Computed values

compound; space group; case; method; result
orthorhombic Co4Pt; Imma, No. 74; -; r²SCAN; "cobalt 3d occupation number per atom 7.7; occupied Co 3d band center relative to the Fermi level -2.93 eV; platinum 5d occupation number per atom 9.1; occupied Pt 5d band center relative to the Fermi level -4.06 eV"
Ba4Ag2Au; C2/m; -; r²SCAN; density of states at the Fermi energy including spin-orbit interaction 0.75 per eV per atom
Ag4PbCl6; Cm; -; r2SCAN+rVV10; "silver 4d occupation number per atom 9.9; Ag 4d-band center vs. VBM (occupied states) -2.07 eV; lead 6s occupation number per atom 2.0; Pb 6s-band center vs. VBM (occupied states) -6.87 eV; lead 6p occupation number per atom 1.2; chlorine 3p occupation number per atom 5.5"
Na3Sr2RuO6; C2/m; 99Ru Mössbauer spectrum; r²SCAN; "isomer shift at Ru nuclei with respect to a metallic Ru absorber -0.03 mm/s; Mössbauer quadrupole coupling of ruthenium -0.11 mm/s; ruthenium electric field gradient (V_zz) -1.44 ×10²¹ V/m²; (V_xx − V_yy)/V_zz at the Ru site 0.65"
monoclinic C18H12; P21/c, No. 14; -; HSE; calculated band gap 2.15 eV
cubic Ba4CuNb3O12; Im-3m, No. 229; -; r²SCAN; enthalpy of formation -2.94 eV/atom
trigonal Sr3Mn2Cu2As4; P-3m1, No. 164; -; r²SCAN; "hull distance 0.0 meV atom⁻¹; cohesive energy (E_coh) 3.77 eV/atom; density ρ 5.32 g/cm³"
triclinic KHg2SeBr8; P-1, No. 2; -; r2SCAN+rVV10; magnitude of the Se spin magnetic moment with spin-orbit coupling 0.38 μ_B
monoclinic ScGeF7; P21/m, No. 11; -; r2SCAN shifted to the HSE06 gap; "zero-frequency electronic refractive index 1.48; ε_inf 2.19; refractive index at 589 nm 1.49; long-wavelength Δn 0.024; refractive-index anisotropy at 589 nm 0.025; Abbe coefficient 86"
TaP2O7; Pa-3; -; r²SCAN; "average QTAIM charge of Ta 2.79 e; average QTAIM charge of P 3.94 e; average QTAIM charge of O -1.53 e"
cubic Rb2PbNiF6; Fm-3m, No. 225; -; r2SCAN+U; "nickel 3d occupation number per atom 8.1; Ni 3d-band center vs. VBM (occupied states) -2.08 eV; fluorine 2p occupation number per atom 5.7; F 2p-band center vs. VBM (occupied states) -3.22 eV"
rhombohedral CaTaAs2; R-3m, No. 166; -; r²SCAN; "calcium 3d density of states at the Fermi energy per eV per calcium atom 0.16; tantalum 5d density of states at the Fermi energy per eV per tantalum atom 1.39; arsenic 4s density of states at the Fermi energy per eV per arsenic atom 0.008; arsenic 4p density of states at the Fermi energy per eV per arsenic atom 0.15"